Calculated properties

Q: What does rev-vdW-DF2 give for Pd3In (Pm-3m) (remark: without LO-TO splitting)?
A: The highest zone-center phonon frequency is 198 cm-1.